Task: estimate the r2SCAN result for cubic CrMnNiGa (space group F4̄3m).
Answer: mean atoms-in-molecules (AIM) basin volume for Cr 11.9 Å³, mean atoms-in-molecules (AIM) basin volume for Mn 11.8 Å³, mean atoms-in-molecules (AIM) basin volume for Ni 13.5 Å³ and mean atoms-in-molecules (AIM) basin volume for Ga 14.0 Å³

Q: What does r2SCAN give for orthorhombic Mo₃B (space group Cmcm)?
A: The mean atoms-in-molecules (AIM) basin volume for Mo is 14.3 Å³ and the mean atoms-in-molecules (AIM) basin volume for B is 9.6 Å³.

Task: estimate the r2SCAN+rVV10 result for monoclinic U₂O₃Br₄ (space group C2/m).
Answer: mean atoms-in-molecules (AIM) basin volume for U 17.5 Å³, mean atoms-in-molecules (AIM) basin volume for O 16.9 Å³ and mean atoms-in-molecules (AIM) basin volume for Br 39.8 Å³

Task: estimate the r2SCAN+rVV10 result for trigonal KNaOsCl₆ (space group P312).
Answer: mean atoms-in-molecules (AIM) basin volume for K 21.6 Å³, mean atoms-in-molecules (AIM) basin volume for Na 9.0 Å³, mean atoms-in-molecules (AIM) basin volume for Os 13.8 Å³ and mean atoms-in-molecules (AIM) basin volume for Cl 32.7 Å³

Q: What does r2SCAN give for cubic Ag (space group Fm3̄m)?
A: The mean atoms-in-molecules (AIM) basin volume for Ag is 17.3 Å³.

Task: estimate the r2SCAN result for monoclinic BaCu₃Zn (space group P2₁/m).
Answer: mean atoms-in-molecules (AIM) basin volume for Ba 30.6 Å³, mean atoms-in-molecules (AIM) basin volume for Cu 18.3 Å³ and mean atoms-in-molecules (AIM) basin volume for Zn 22.0 Å³

Q: What does r2SCAN give for BaMg7Al5 (space group Imm2)?
A: The mean atoms-in-molecules (AIM) basin volume for Ba is 28.3 Å³, the mean atoms-in-molecules (AIM) basin volume for Mg is 9.9 Å³ and the mean atoms-in-molecules (AIM) basin volume for Al is 35.7 Å³.

Q: What does r2SCAN give for rhombohedral La₃Mg₂Sb₃O₁₄ (space group R3̄m)?
A: The mean atoms-in-molecules (AIM) basin volume for La is 17.8 Å³, the mean atoms-in-molecules (AIM) basin volume for Mg is 5.3 Å³, the mean atoms-in-molecules (AIM) basin volume for Sb is 9.0 Å³ and the mean atoms-in-molecules (AIM) basin volume for O is 14.1 Å³.

Task: estimate the r2SCAN result for monoclinic Sc₂RuGeSi (space group C2/m).
Answer: mean atoms-in-molecules (AIM) basin volume for Sc 11.6 Å³, mean atoms-in-molecules (AIM) basin volume for Ru 22.0 Å³, mean atoms-in-molecules (AIM) basin volume for Ge 26.7 Å³ and mean atoms-in-molecules (AIM) basin volume for Si 15.5 Å³

Q: What does r2SCAN+U give for triclinic Ca₂CoPtO₆ (space group P1̄)?
A: The mean atoms-in-molecules (AIM) basin volume for Ca is 11.5 Å³, the mean atoms-in-molecules (AIM) basin volume for Co is 7.4 Å³, the mean atoms-in-molecules (AIM) basin volume for Pt is 11.6 Å³ and the mean atoms-in-molecules (AIM) basin volume for O is 12.0 Å³.

Q: What does r2SCAN give for tetragonal Sc₂ZrRh₅B₂ (space group P4/mbm)?
A: The mean atoms-in-molecules (AIM) basin volume for Sc is 10.1 Å³, the mean atoms-in-molecules (AIM) basin volume for Zr is 12.6 Å³, the mean atoms-in-molecules (AIM) basin volume for Rh is 18.4 Å³ and the mean atoms-in-molecules (AIM) basin volume for B is 8.0 Å³.

Task: estimate the r2SCAN+U result for NaCo(CO3)(SO4) (space group P1).
Answer: mean atoms-in-molecules (AIM) basin volume for Na 9.3 Å³, mean atoms-in-molecules (AIM) basin volume for Co 8.3 Å³, mean atoms-in-molecules (AIM) basin volume for C 3.4 Å³, mean atoms-in-molecules (AIM) basin volume for S 3.5 Å³ and mean atoms-in-molecules (AIM) basin volume for O 16.0 Å³

Q: What does r2SCAN give for hexagonal Mn₁₂P₇ (space group P6̄)?
A: The mean atoms-in-molecules (AIM) basin volume for Mn is 10.2 Å³ and the mean atoms-in-molecules (AIM) basin volume for P is 15.5 Å³.

Task: estimate the r2SCAN+rVV10 result for triclinic C₉H₁₁BO₄ (space group P1̄).
Answer: mean atoms-in-molecules (AIM) basin volume for C 9.4 Å³, mean atoms-in-molecules (AIM) basin volume for H 5.8 Å³, mean atoms-in-molecules (AIM) basin volume for B 2.2 Å³ and mean atoms-in-molecules (AIM) basin volume for O 15.5 Å³

Task: estimate the r2SCAN result for rhombohedral MgNiAs (space group R3̄m).
Answer: mean atoms-in-molecules (AIM) basin volume for Mg 5.8 Å³, mean atoms-in-molecules (AIM) basin volume for Ni 14.1 Å³ and mean atoms-in-molecules (AIM) basin volume for As 26.7 Å³

Task: estimate the r2SCAN+rVV10 result for orthorhombic K₈P₂Po (space group Immm).
Answer: mean atoms-in-molecules (AIM) basin volume for K 24.3 Å³, mean atoms-in-molecules (AIM) basin volume for P 57.4 Å³ and mean atoms-in-molecules (AIM) basin volume for Po 68.9 Å³